Simulation summary

| compound | space group | system | theory | remark | result |
|---|---|---|---|---|---|
| Bi<sub>2</sub>GeIn<sub>4</sub>S | I-42m, No. 121 | using the In<sub>4</sub>GeSb<sub>2</sub>S cell parameters | SCAN | - | theoretical energy gap 0.0 eV |
| K<sub>2</sub>PdS<sub>2</sub> | Cmc2<sub>1</sub>, No. 36 | - | DFT-PBEsol | - | m<sub>e</sub>* 0.74 mₑ |
| ClNa<sub>2</sub>O<sub>6</sub>Sc | R-3, No. 148 | - | SCAN+rVV10 | - | theoretical energy gap 1.5 eV |
| AsCdSbSr<sub>2</sub> | Cmc2<sub>1</sub>, No. 36 | biaxial ε<sub>∥</sub> = +1%, (010) plane | DFT-r2SCAN | - | average volume per atom 32 A^3/atom |
| Na2SrPbI6 | R3 | - | DSH | - | theoretical energy gap 5.1 eV |
| C11b AlCr<sub>2</sub> | I4/mmm, No. 139 | biaxial ε<sub>∥</sub> = +0.8%, (110) plane | DFT-r2SCAN | without LO-TO splitting | highest-frequency Γ mode without LO–TO splitting 401 cm^-1 |
| AuSbSn<sub>2</sub> | R3m, No. 160 | - | DFT-PBEsol | - | formation energy -0.1 eV/atom |
| B<sub>2</sub>KLiO<sub>4</sub> | I-4, No. 82 | - | SevenNet-0 (machine-learned potential) | - | formation energy -2.1 eV/atom |
| K2YBiTe4 | P2/m | - | DFT-HSE06 | - | theoretical energy gap 2.2 eV |
| LaCu3Al2 | P6/mmm | - | rev-vdW-DF2 | - | formation energy -0.3 eV/atom |
| HgMnSSe | Cm, No. 8 | - | optB88-vdW | not the ground state; doubtful: it includes the strain energy of another functional's geometry | formation energy -0.3 eV/atom |
| Al<sub>2</sub>SrTe<sub>4</sub> | P4/nbm, No. 125 | - | DFT-r2SCAN | - | orientationally averaged effective hole mass (harmonic average) 0.573 mₑ |